First-principles data

formula  system  theory  remark  initial-state ΔBE(O 1s) vs. the O mean in the defect-free film [eV]  O 1s binding energy shift without final-state effects, relative to the same atom in the absence of the defect [eV]
low-density amorphous InGaZnO₄ (4.75 g/cm³)  O atom (bonded to 1 In and 2 Ga; 3.34 Å from the defect) at an O vacancy (charge 0; the missing O was bonded to 1 In, 1 Ga and 2 Zn; nearest metals Zn at 2.1 Å, Ga at 2.2 Å, In at 2.3 Å, Zn at 2.4 Å and Zn at 3.0 Å)  DFT-r2SCAN  not checked against measurements; a learned potential made the glass; with the core hole its sign may differ  0.32  -0.06